Simulation summary

r2SCAN+rVV10 with HSE06 band edges gives interstitial Co in MgZnSe2 in P-4m2 (an ordered alloy) (remark: a lower state may be missing) an E$_{ZPL}$ (electron capture, initial charge +2) of 2.04 eV, a reorganization energy for electron capture by the q = +2 defect of 0.70 eV, a mean phonon energy ħω for electron capture at q = +2 of 17 meV, a lower bound on the HR factor for electron capture at charge +2 of 40.4, a classical electron capture barrier for charge state +2 of 0.65 eV and an emission FWHM at 300 K for electron capture in charge state +2 of 0.46 eV.

r2SCAN+rVV10 predicts that the band of the torsion of CH3 bonded to N (one mode per cell) at the reacting site after the step SiMe3(NMe2) → SiMe3* + NMe2* on θ_O = 0.5 ML on Mo(110), threefold hollow sites, (2×1) (1.1 nm² supercell) (remark: not checked against measurements; the product may have lower forms) has an out-of-plane IR intensity per cell of 0.1 km/mol.